{"compound": "Mn3O4", "space_group": "I4_1/amd, tetragonal", "method": "DFT (PBEsol)", "remark": "not the ground state", "density of electronic states g(E) within roughly 0.4 eV on either side of the Fermi level [states/eV per atom]": 0.286, "spin polarisation near the Fermi level [%]": 36.23, "maximum spin magnetic moment on a single atom [μ_B]": 3.783, "observed": "ordered moment = 3.64 μB (hausmannite, for Mn, 4.7 K, octahedral B site)"}
{"compound": "Ge7SiC8", "space_group": "P3m1, trigonal", "system": "+0.8% biaxial strain parallel to (0001)", "method": "GFN1-xTB (tight binding)", "density of electronic states g(E) within roughly 0.4 eV on either side of the Fermi level [states/eV per atom]": 0.207, "strain energy per atom [meV atom⁻¹]": 1.329, "mean in-plane normal stress in the tension-positive convention [GPa]": 2.008}
{"compound": "Co4B3", "space_group": "C2/c", "method": "WC", "density of electronic states g(E) within roughly 0.4 eV on either side of the Fermi level [states/eV per atom]": 0.912}
{"compound": "Mn3LaSi2", "space_group": "P6/mmm, hexagonal", "system": "nonmagnetic calculation", "method": "DFT (PBEsol)", "density of electronic states g(E) within roughly 0.4 eV on either side of the Fermi level [states/eV per atom]": 1.577, "energy difference ΔE with respect to the ferromagnetically initialised state [meV per Mn atom]": 199.2}
{"compound": "HfVSn2S8", "space_group": "C2/m", "system": "on the lattice of TiVSn2S8", "method": "r2SCAN meta-GGA", "density of electronic states g(E) within roughly 0.4 eV on either side of the Fermi level [states/eV per atom]": 0.258, "spin polarisation near the Fermi level [%]": 64.30, "maximum spin magnetic moment on a single atom [μ_B]": 1.089}
{"compound": "Si6CGe5", "space_group": "P3m1", "system": "at 2 GPa", "method": "GFN1-xTB (tight binding)", "density of electronic states g(E) within roughly 0.4 eV on either side of the Fermi level [states/eV per atom]": 0.095}
{"compound": "Ti3NbHf2C6", "space_group": "C2/m, monoclinic", "system": "ε_biax = -3.6% in the (001) plane, all other strains zero", "method": "DFT (PBEsol)", "density of electronic states g(E) within roughly 0.4 eV on either side of the Fermi level [states/eV per atom]": 0.208}
{"compound": "GaZnMg14", "space_group": "Amm2, orthorhombic", "method": "revTPSS", "density of electronic states g(E) within roughly 0.4 eV on either side of the Fermi level [states/eV per atom]": 0.372}
{"compound": "NbTiMo2Te8", "space_group": "Pmm2", "method": "DFT (PBE)", "density of electronic states g(E) within roughly 0.4 eV on either side of the Fermi level [states/eV per atom]": 0.639}
{"compound": "In3B5As8", "space_group": "Pm", "method": "DFT (PBEsol)", "density of electronic states g(E) within roughly 0.4 eV on either side of the Fermi level [states/eV per atom]": 0.257}
{"compound": "Mo3ReS4Se4", "space_group": "Pm", "system": "-1.2% biaxial strain in the (001) plane", "method": "DFT-LDA", "density of electronic states g(E) within roughly 0.4 eV on either side of the Fermi level [states/eV per atom]": 0.233}
{"compound": "Hg9Co2K", "space_group": "P6/mmm, hexagonal", "method": "DFT-LDA", "density of electronic states g(E) within roughly 0.4 eV on either side of the Fermi level [states/eV per atom]": 0.773, "spin polarisation near the Fermi level [%]": -50.30, "maximum spin magnetic moment on a single atom [μ_B]": 1.279}
{"compound": "HfSi", "space_group": "Cmcm, orthorhombic", "method": "DFT (PBE)", "density of electronic states g(E) within roughly 0.4 eV on either side of the Fermi level [states/eV per atom]": 0.361}
{"compound": "Ti4CuLiS8", "space_group": "F-43m, cubic", "system": "+2% axial strain along [111] at fixed cross-section", "method": "DFT (PBE)", "remark": "doubtful", "density of electronic states g(E) within roughly 0.4 eV on either side of the Fermi level [states/eV per atom]": 0.502}
{"compound": "Cd2Cu2N", "space_group": "P4/mmm, tetragonal", "method": "SCAN", "density of electronic states g(E) within roughly 0.4 eV on either side of the Fermi level [states/eV per atom]": 0.335}
{"compound": "Mo3Ti3C4Si2", "space_group": "P3m1, trigonal", "system": "ε_biax = +1.6% in the (0001) plane, all other strains zero", "method": "DFT (PBEsol)", "density of electronic states g(E) within roughly 0.4 eV on either side of the Fermi level [states/eV per atom]": 0.511, "strain energy per atom [meV atom⁻¹]": 8.327, "mean in-plane normal stress in the tension-positive convention [GPa]": 7.604}